Within r2SCAN molecular dynamics, a recoiling C atom in SiC (P6₃mc, hexagonal) (4H structure, one of the nonequivalent lattice sites, 4-fold coordinated by Si, 192-atom simulation cell, T = 0 K, initial velocity along [0.01 0.04 -0.05 1] at 69° to a nearest-neighbor direction, aimed 0.1 Å wide of the Si atom 3.1 Å ahead) (remark: not checked against measurements; from the kinematics of one head-on collision with a free atom) is found to have a minimum incident H ion energy to transfer the threshold displacement energy (any surviving defect) of 226 eV, a minimum incident He ion energy to transfer the threshold displacement energy (any surviving defect) of 86.0 eV, a minimum incident B ion energy to transfer the threshold displacement energy (any surviving defect) of 64.7 eV, a minimum incident F ion energy to transfer the threshold displacement energy (any surviving defect) of 68.0 eV, a minimum incident Ar ion energy to transfer the threshold displacement energy (any surviving defect) of 90.7 eV and a minimum incident As ion energy to transfer the threshold displacement energy (any surviving defect) of 135 eV.